When PbCuF6 (P-3) is calculated with HSE (remark: doubtful), the largest spin moment on one atom is 1.197 μB.
We ran GGA-PBEsol on NiAgI4 (C2) (under +3% shear between [010] and [100]) and found that its largest spin moment on one atom is 1.113 μB, its energy relative to the unstrained cell is 0.565 meV/atom and its shear stress is 0.203 GPa.
When GdKSe2 (R-3m) is calculated with PBEsol+SOC, the largest spin moment on one atom is 6.732 μB and the largest orbital moment on one atom, in size is 0.044 μB.
We ran mBEEF on VZrHf2O8 (P-42m) and found that its largest spin moment on one atom is 1.041 μB and its median energy of the optical transitions is 8.049 eV.
When NiCa2N2 (I4/mmm) (under +2.4% shear between [001] and [110]) is calculated with AM05, the largest spin moment on one atom is 0.935 μB.
When barium iron tantalate (Fm-3m) (100% unlike-species pairs, P4/mmm ordering) is calculated with GGA-PBEsol (remark: not the ground state), the largest spin moment on one atom is 3.945 μB and the energy relative to the P4/mmm order with 33% unlike pairs is -7.624 meV/atom.
We ran OFR2 on neptunium tetrabromide (I41/amd) and found that its largest spin moment on one atom is 3.176 μB.
When MnCd3Te4 (R3m) (ferromagnetic (0001) planes stacked antiferromagnetically) is calculated with r²SCAN, the largest spin moment on one atom is 4.444 μB and the energy relative to the ferromagnetic start is -0.41 meV per Mn atom.
We ran PBEsol+SOC on CrKRb2I6 (P-3m1) and found that its largest spin moment on one atom is 3.042 μB and its largest orbital moment on one atom, in size is 0.080 μB.
When IrTaBaO6 (P312) is calculated with SCAN0, the largest spin moment on one atom is 1.315 μB.
We ran r²SCAN on VLuNO (P4/mmm) (biaxially strained by +3% in the (001) plane) and found that its largest spin moment on one atom is 2.426 μB, its energy relative to the unstrained cell is 26.22 meV/atom and its mean in-plane stress, positive in tension is 11.57 GPa.
When MoPO5 (C2/c) (at 4 GPa) is calculated with r²SCAN, the largest spin moment on one atom is 0.944 μB.